DFT results

[SCAN+rVV10] LaAg2Al2 (I4/mmm), -0.75% biaxial strain in the (110) plane: mean atomic volume = 20.8 Å3/atom
[MACE-MPA-0 (machine-learned potential)] Au3 Ba2 (R-3m): mean atomic volume = 33.5 Å3/atom
[GGA-PBEsol] NaCl-type magnesium selenide: mean atomic volume = 20.2 Å3/atom
[GGA-PBEsol] Mo1 Ni2 Pt1 (I-4m2): mean atomic volume = 12.7 Å3/atom